DFT results

HSE06 hybrid DFT gives Mg incorporated on the In sublattice in c-In2O3 (charge +1, spin 1, on the In site with 6 O at a mean 2.19 Å, about C1 symmetry, nucleus: In with 6 O at 2.13 to 2.20 Å, 2.2 Å from the atom with the most spin) (remark: a lower, rearranged state exists) a NQCC of ¹¹⁵In of -97.2 MHz, an asymmetry parameter η of 0.15, a Voronoi spin population of the atom of -0.009 electrons, a local s-channel spin population (PAW-sphere projection) of -0.005 electrons, a p contribution to the site's PAW-sphere spin magnetisation of -0.007 electrons and an integrated d spin density inside the atomic PAW sphere of -0.001 electrons.
r²SCAN molecular dynamics predicts that one impact of a neutral 25 eV Ar atom on Si0.5Ge0.5(100)-(2×1):Cl surface with one Cl bonded to each dimer atom (incident along the normal, on a line that passes 0.53 Å from Cl 2.0 Å above the top and 1.22 Å from Ge at the top, slab at 0 K, depths below the host's highest atom, negative above it) (remark: one trajectory, not a mean) has a slab kinetic energy at 43.2 fs of 16.43 eV, a slab kinetic energy at 55.9 fs of 15.01 eV, a slab kinetic energy at 87.9 fs of 10.10 eV, a slab kinetic energy at 118.9 fs of 8.20 eV, a slab kinetic energy at 133.9 fs of 6.48 eV and a slab kinetic energy at 163.9 fs of 4.93 eV.
RPBE ΔSCF on r²SCAN+rVV10 geometries predicts that a C atom (bonded to 3 H and O) of intact adsorbed MeOH on bare Ru(0001) (coverage 0.99 per nm²) has a C 1s core-level binding energy relative to E_F (calibrated against one experimental peak) of 286.16 eV.
r²SCAN-D4//PBE0-D3(BJ) predicts that the gas-phase reaction Ga(NHtBu)3 → Ga(NH2)(NHtBu)2 + Me2C=CH2 (remark: not checked against measurements) has a ΔH_rxn at 298 K of 60.2 kJ/mol.
HISS gives a Si vacancy with added 2 H near the interface of SiO2 on the polar faces of 4H-SiC (3.2 Å into the 4H-SiC from interface 1, the Si face, (0001), of 4H-SiC against SiO2) (remark: one site in one model; shallow levels aren't counted; a broken-symmetry spin state) a favored charge state with the Fermi energy at the 4H-SiC VBM of 0.00 e and a defect charge state with the Fermi level at the conduction band edge of 4H-SiC of -2 e.
r²SCAN+rVV10 predicts that the reaction Hf-O + NH3 → Hf-NH2 + H-O of one molecule with one Hf-O bond in amorphous HfO2 (at one 1.92 Å bond picked for a low transition state and for a low product, with the attacked Hf bonded to 7 O, and the leaving O to 2 Hf at an angle of 113° to the bond, in the product) (remark: a learned potential made the glass; other bonds change too; the attacked bond doesn't fully break) has a r(Hf_attacked–O_leaving) of 2.09 Å, a distance between the attacked Hf and the N of the molecule of 2.23 Å, a distance between the attacking molecule's nitrogen and the transferring hydrogen of 2.48 Å and an interatomic distance between the departing O and the migrating H of 0.97 Å.
r²SCAN + Boltzmann transport with a constant mean free path predicts that cubic Lu4NiGa12 (Im-3m) (r2SCAN structure) (remark: this method missed its lab check; the mean Hall coefficient's sign depends on the scattering that is assumed; the bands' parts of the mean Hall coefficient nearly cancel, so unequal scattering could change even its sign) has an ordinary R_H at 295 K (low-field limit, negative if electron-like) of 2.11 ×10⁻¹⁰ m³/C.
ωB97M(2)//PBE0-D3(BJ) gives gaseous CrCp2 (remark: a ground state's spin is unsure) an energy of the quintet relative to the triplet of 75.4 kJ/mol and an E_BS(M_S = 0) − E(S = 1) of 36.8 kJ/mol.
RPBE//rev-vdW-DF2 gives the breakdown of surface-bound Al(C2H5)3 to adsorbed Al(C2H5)2 and C2H5 fragments on Al-terminated θ-CuAl2(001) already covered by 2.2 × 10¹⁴ acac ligands/cm² (1.83 nm² cell, acac: acetylacetonate) (remark: the surface itself rearranges; the layer rearranges into a higher form than its reference, and a lower one may exist; the layer has a lower arrangement that the search missed; only an estimate, as no saddle converged; the reactant is unbound in this method, so this means little) an energy barrier for the surface reaction from the adsorbed initial state of 1.01 eV.
RPBE predicts that phosphorus substituted for silicon at the (110) twin boundary in MnP-structured NiSi (one solute atom per 0.68 nm²) (remark: not checked against measurements) has an E_seg,min (from a substitutional site in bulk NiSi, negative if bound) of -0.08 eV.
r2SCAN meta-GGA gives Pt at the Cu(111)/bcc Ta(110) coincidence interface (one solute atom per 0.78 nm², matched at 14:10 surface cells, rotated by 10.2°, Ta strained by 3.1% and -2.7%) (remark: not checked against measurements; an idealized interface, with no sites tried inside the Ta; the conductor would break within itself first) a fracture-surface segregation energy of a solute in Cu, from a bulk substitutional site to the Cu fracture surface, negative if bound of -0.18 eV.
rev-vdW-DF2 predicts that dissociation of surface-bound cyclo[C(CHCH2)CHCHCHCH] into cyclo[C(CHCH)CHCHCHCH]* and H* on RuAl(100) terminated by Al (remark: not checked against measurements) has a ΔE of reaction with adsorbates at infinite separation of 0.70 eV.